Calculated properties

We ran PET-OMat-S (machine-learned potential) on a neutral V vacancy in Hf2V3Rh in R-3m (24-atom cell, from the pure elements) and found that its defect formation enthalpy ΔHf is 2.37 eV.
We ran SevenNet-0 (machine-learned potential) on the neutral H_i defect in RbLiSe in P4/nmm (24-site supercell, all Δμ = 0 relative to the elemental phases) and found that its defect formation enthalpy ΔHf is 1.75 eV.
We ran LDA on the neutral V_Se defect (site 7 of 8) in TiSn2PtSe8 in P3m1 (36-site supercell, all Δμ = 0 relative to the elemental phases) (remark: doubtful: it includes the strain energy of another functional's geometry) and found that its defect formation enthalpy ΔHf is 1.31 eV.
We ran HSE06 on a neutral F interstitial in InGa5AlAs7 in R3m (42-atom cell, from the pure elements) (remark: doubtful: it includes the strain energy of another functional's geometry) and found that its defect formation enthalpy ΔHf is -2.29 eV.
We ran LDA on the neutral V_Pb defect (site 1 of 2) in Pb2CdSnTe4 in R3m (32-site supercell, all Δμ = 0 relative to the elemental phases) (remark: doubtful: it includes the strain energy of another functional's geometry) and found that its defect formation enthalpy ΔHf is 1.70 eV.
We ran PET-OMAD-S+D3(BJ) (machine-learned potential) on a neutral W vacancy (site 4 of 4) in W4MoS10 in R3m (45-atom cell, from the pure elements) (remark: doubtful) and found that its defect formation enthalpy ΔHf is 6.02 eV.
We ran PBEsol on the neutral V_Yb defect in LaYbO3 in Pnma (40-site supercell, all Δμ = 0 relative to the elemental phases) (remark: doubtful) and found that its defect formation enthalpy ΔHf is 9.66 eV.
When the neutral V_Al defect (next to 8 Al and 4 Ta) in TaCuAl6 in P4/mmm (32-site supercell, all Δμ = 0 relative to the elemental phases) is calculated with PBEsol, the defect formation enthalpy ΔHf is 1.11 eV.